DFT results

formula	symmetry	theory	remark	Nb₄Pd–Zr₄Pd mixing energy (Fmmm endmembers as reference) [meV atom⁻¹]
Zr₇NbPd₂	Amm2	WC	doubtful: it includes the strain energy of another functional's geometry	11.77